Calculated properties

With DD-r2SCAN, we obtain for the complex formed by a substitutional B dopant and a substitutional S dopant (BSi–SSi) in Si-I (net spin 0 μB at charge +1 and 1 μB at charge 0) (remark: such barriers missed their lab check, and real ones can be far lower) a Marcus barrier for electron capture in charge state +1 of 0.62 eV.
Calculations on an O atom (bonded to 2 In and 2 Zn; 2.48 Å from the defect) at an O vacancy holding one H (charge -1; as H on metal; the missing O was bonded to 1 In and 3 Zn; nearest metals Zn at 1.9 Å, Zn at 2.1 Å, In at 2.3 Å, Zn at 2.4 Å and Zn at 2.8 Å) in amorphous oxide of In and Zn in the atomic ratio 1:2 with LAK on r2SCAN geometries (remark: such values missed their lab check; a learned potential made the glass; it may ionize in a larger cell; metals trap two of the electrons, and in HSE06 such forms are almost never as stable as charge +1; the sign means little, as η is near 1) yield a ¹⁷O NMR quadrupolar coupling parameter C_Q of -1.85 MHz.
Calculations on SiHCl₃* dissociating to SiCl₃* + H* on Co/Si-terminated CoSi(100) at 0.6 iPr-dad/nm² (1.56 nm² cell, iPr-dad: 1,4-diisopropyl-1,4-diazabutadiene) with harmonic transition-state theory on rev-vdW-DF2 (remark: this method missed its lab check on clean surfaces' barriers; may be too fast, as any rise to the separated fragments isn't counted) yield a log10 of the forward rate constant in s⁻¹ at 200 °C of 10.9, a log10 of the forward rate constant in s⁻¹ at 300 °C of 11.3, a log10 of the forward rate constant in s⁻¹ at 400 °C of 11.6 and a base-10 logarithm of the reaction probability per incident gas molecule at 300 °C, if not blocked by the layer of 0.0.
Calculations on an O vacancy with added H near the Al₂O₃/Al₀.₂₅Ga₀.₇₅N(0001) interface (0.8 Å into the amorphous Al2O3 from interface 1, the Ga face, (0001), of Al0.25Ga0.75N against Al2O3) with HSE06 hybrid DFT (remark: one site in one model; a metastable level; the passivant doesn't stay bonded at the defect; this method missed its lab check) yield an ε(+2/+1) − E_VBM, Al₀.₂₅Ga₀.₇₅N of 0.62 eV.
Calculations on the complex formed by a Ca-on-Hf substitution and a S-on-O substitution (CaHf–SO) in monoclinic HfO₂ in #14 (charge +4, at a 3-fold site of O, C1 symmetry) with PBEsol at r2SCAN's lattice (remark: the structure may be metastable in r2SCAN) yield an interatomic distance d_S–O from the defect S, averaged over 3 adjacent O atoms of 1.584 Å.
With r2SCAN meta-GGA, we obtain for Al on Si's site next to Al on Si's site in Si2N2O in Cmc21 (charge 0, C1 symmetry, local vibrational mode: the highest of 2, mainly a stretch of N-Al, in a phonon gap) (remark: its lab check passed, but had no case like this; a nearby empty level may soften the modes too much) a harmonic wavenumber shift Δν for ¹⁵N-for-¹⁴N substitution at one nitrogen atom 1.85 Å from the defect's aluminum of -18.0 cm-1.
Calculations on gaseous V(acac)3 (from the crystal with space group P21/c) with r2SCAN on an unrelaxed geometry taken from a crystal yield an E(S = 0) − E(S = 1) of 106 kJ mol⁻¹.
With DD-r2SCAN, we obtain for a Ni-on-La substitution (NiLa) in hexagonal La₂O₃ in #164 (net spin 1 μB at charge -2 and 0 μB at charge -3) (remark: it has rearranged away from the named sites; a lower electronic state was found) a triple acceptor level (2-/3-) above Ev of 5.21 eV and a triple acceptor level (2-/3-) below Ec of 0.82 eV.
With harmonic transition-state theory on r2SCAN+rVV10//rev-vdW-DF2, we obtain for the reaction BH3* → BH2* + H* on Mo(321) precovered with 7.2 Br per nm² (1.11 nm² cell) (remark: the same calculation in rev-vdW-DF2 missed its lab check on clean surfaces' barriers) a log10 of the forward rate constant in s⁻¹ at 200 °C of 13.0, a log10 of the forward rate constant in s⁻¹ at 300 °C of 13.1, a log10 of the forward rate constant in s⁻¹ at 400 °C of 13.1 and a log10 of the reverse reaction rate per site in s⁻¹ at unit coverages and 300 °C of 7.2.
With r2SCAN meta-GGA, we obtain for the complex formed by a C-on-O substitution and a Ti-on-In substitution (CO–TiIn) in c-In₂O₃ (charge +1, C1 symmetry, atom: the defect's C, with 1 O, 1 Ti and 2 In as neighbours) an on-site force constant along the stiffest axis (all other atoms fixed) of 24.2 eV/Å², a self-force constant along the middle principal axis with the rest of the lattice frozen of 12.9 eV/Å² and a self-force constant along the softest principal axis with the rest of the lattice frozen of 8.91 eV/Å².
Calculations on the complex formed by a C-on-O substitution and a P-on-Si substitution (CO–PSi) in alpha-quartz SiO₂ in #154 (net spin 1 μB at charge 0 and 0 μB at charge -1) with HSE06 hybrid DFT (remark: such values missed their lab check) yield an energy released on relaxing charge state 0 from the equilibrium geometry of charge state -1 to its own of 1.24 eV, a S (q = 0, from the q = -1 geometry) of 22, an effective harmonic phonon energy of the q = 0 potential energy curve in the 0/-1 configuration coordinate diagram of 46 meV, an energy released on relaxing charge state -1 from the equilibrium geometry of charge state 0 to its own of 1.24 eV, a S (q = -1, from the q = 0 geometry) of 22 and an effective harmonic phonon energy of the q = -1 potential energy curve in the 0/-1 configuration coordinate diagram of 47 meV.
Calculations on an O atom (bonded to 3 In; 3.69 Å from the defect) at interstitial H (charge +1; as a hydroxyl; nearest metals Zn at 2.4 Å, Zn at 2.5 Å, Zn at 2.6 Å, Ga at 2.9 Å and Zn at 3.2 Å) in amorphous mixed oxide of indium, gallium and zinc in the atomic proportions 2:1:3 with LAK on r2SCAN geometries (remark: such values missed their lab check; a learned potential made the glass; includes a lasting rearrangement of the glass) yield a ¹⁷O NMR quadrupolar coupling parameter C_Q of 3.56 MHz.
With r2SCAN meta-GGA, we obtain for a missing O atom with added N near the Al₂O₃-on-As-terminated-In₀.₅Ga₀.₅As(001) interface (1.0 Å into the amorphous Al2O3 from interface 1, the upper As-terminated (001) face of In0.5Ga0.5As against Al2O3) (remark: one site in one model; one charge is only metastable; the same calculation in HSE06 missed its lab check) an ε(+1/0) − E_VBM, In₀.₅Ga₀.₅As of -0.22 eV, an ε(+1/-1) − E_VBM, In₀.₅Ga₀.₅As of -0.40 eV and an ε(0/-1) − E_VBM, In₀.₅Ga₀.₅As of -0.57 eV.
Calculations on the reaction Ru(C2H5)Cp(CO)2* → Ru(C2H5)(CO)2* + (Cp)* on Ru(10-15) precovered with 8.9 NH per nm² (1.69 nm² cell) with optB88-vdW//rev-vdW-DF2 (remark: the same calculation in rev-vdW-DF2 missed its lab check on clean surfaces' barriers; the barrier may be too high, as the path starts above the reactants' lowest state; only an estimate, as no saddle converged) yield an energy barrier for the surface reaction from the adsorbed initial state of 2.45 eV and a TS energy vs. gas-phase reactant of 0.90 eV.
With RPBE at r2SCAN's lattice, we obtain for the complex formed by a B-on-Al substitution and an Y-on-Al substitution (BAl–YAl) in 2H-AlN (charge +1, Cs symmetry) a smallest bond length r(B–N) at the defect centre of 1.463 Å.
Calculations on the complex formed by a Ga-on-As antisite and a vacancy on the As sublattice (GaAs–VAs) in zinc-blende GaAs (charge +2, spin 1/2, about Cs symmetry, nucleus: Ga with 4 As at 2.45 to 2.47 Å, 6.15 Å from the atom with the most spin, mean of 2 alike) with DD-PBE0 on HSE06 geometries (remark: probably depends on the cell's size) yield a local spin population from Voronoi analysis of 0.018 electrons.
With rev-vdW-DF2//r2SCAN+rVV10, we obtain for Zr(NEtMe)4 adsorbed on a free monolayer of h-BN (coverage 0.74 per nm², intact) (remark: not checked against measurements) an adsorbate binding energy Eb (more negative = stronger binding) of -0.76 eV.
With HSE06 hybrid DFT, we obtain for Ca on In's site in InAl3As4 in P-43m (an ordered alloy) a nearest-neighbour Ca–As distance, charge state 0 of 2.77 Å, a displacement of Ca from the lattice site in charge state 0 of 0.30 Å, a nearest-neighbour Ca–As distance, charge state -1 of 2.74 Å and a displacement of Ca from the lattice site in charge state -1 of 0.02 Å.
Calculations on the complex formed by a Ta-on-Hf substitution and a H interstitial defect (Ta(Hf)–Hᵢ) in ordered Hf₀.₅Zr₀.₅O₂ in #7 (polar orthorhombic phase, Hf and Zr in alternate (001) planes, charge -1, C1 symmetry, local vibrational mode: the highest of 3, mainly a stretch of Ta-H) with r2SCAN meta-GGA yield a harmonic frequency of 1659 cm-1 and a harmonic frequency with the defect's H replaced by D of 1182 cm-1.
With r2SCAN ΔSCF on r2SCAN+rVV10 geometries, we obtain for a Cl atom (in Cl3Hf; bonded to Hf; one of 2 alike) of reacted HfCl4 (split into Cl3Hf (on F and Ga) and Cl (on Ga)) on fluorinated β-Ga₂O₃(010) with 2.9 terminal and 8.7 bridging F per nm² (coverage 0.73 per nm²) (remark: not checked against measurements; the surface is metastable, as it has a lower form; other products may be lower) a Cl 2p3/2 core-level shift (CLS) from the line of Cl bound to Hf in gas-phase HfCl₄ of -1.02 eV, a Cl 2p3/2 CLS in the initial-state approximation, relative to Cl bonded to Hf in isolated HfCl₄ molecules of -0.11 eV and a final-state effect on the Cl 2p3/2 core-electron binding energy shift from Cl bonded to Hf in gaseous HfCl₄ of -0.91 eV.
With r2SCAN+rVV10, we obtain for the reaction Sc* + CH3COOH(g) → Sc(CH3COO)* + H* (on O) at a top Sc atom (originally bonded to 5 O) on bare bixbyite Sc₂O₃(111) surface (1.67 nm² cell) (remark: not checked against measurements; a state may be metastable) a ΔE_uptake of the ligand of -2.39 eV.
Calculations on an O atom (neighbours Ga at 1.90 Å (which has 4 O), Ga at 1.90 Å (4 O), In at 2.08 Å (6 O); 2.56 Å from the defect) at an O vacancy holding one H (charge -1; as H on metal; the missing O was bonded to 1 In and 2 Ga; nearest metals Ga at 1.8 Å, Ga at 2.0 Å, In at 2.4 Å, Ga at 2.8 Å and In at 3.1 Å) in amorphous oxide of In and Ga in the atomic ratio 2:1 with HSE06 ΔSCF on r2SCAN geometries (remark: not checked against measurements; a learned potential made the glass; it may ionize in a larger cell; metals trap two of the electrons, and in HSE06 such forms are almost never as stable as charge +1; without the cell's charged background, about 0.2 eV higher per unit of positive charge) yield an O 1s XPS binding energy shift vs. the mean over O atoms in the defect-free film of 0.06 eV.
Calculations on GeTe in R3m (polar rhombohedral structure, in tension along [2-1-10], other stresses relaxed) with r2SCAN meta-GGA (remark: on a k-mesh that may miss the band edges; past the first instability in r2SCAN) yield a calculated E_gap (tensile strain = 5%) of 0.29 eV, a calculated E_gap (tensile strain = 7.5%) of 0.09 eV, a calculated E_gap (tensile strain = 10%) of 0.00 eV, a calculated E_gap (tensile strain = 12.5%) of 0.00 eV, a calculated E_gap (tensile strain = 15%) of 0.00 eV and a calculated E_gap (tensile strain = 17.5%) of 0.00 eV.
With DD-RSH-CAM, we obtain for a Nb-on-Ge substitution (NbGe) in quartz-type GeO₂ (remark: less sure for a partly filled d or f shell; the host's gap may be too wide; this method missed its lab check) a donor level (+/0) above Ev of 6.55 eV, a donor level (+/0) below Ec of 1.83 eV, an acceptor level (0/-) above Ev of 7.40 eV and an acceptor level (0/-) below Ec of 0.98 eV.